Q: What does r2SCAN with HSE06 band edges give for hafnium replacing aluminum in YAG (Y3Al5O12) (16a site at x = 0, y = 0, z = 0, growth conditions giving the lowest defect formation energy)?
A: The formation energy with the Fermi level at midgap is -1.10 eV.